A substitutional Ti impurity at the Zr site (site 2 of 2) in C₅Nb₂WZr₂ (Cm, no. 8) (1 of 6 replaced) was studied in DFT-r2SCAN, where its unit-cell parameter a equals 5.537 angstrom, its unit-cell edge length b equals 3.197 angstrom, its unit-cell parameter c equals 13.16 angstrom, its average of the 6 shortest interatomic distances from the doping site equals 2.245 angstrom and its relative change in mean atomic volume equals -1.346 %.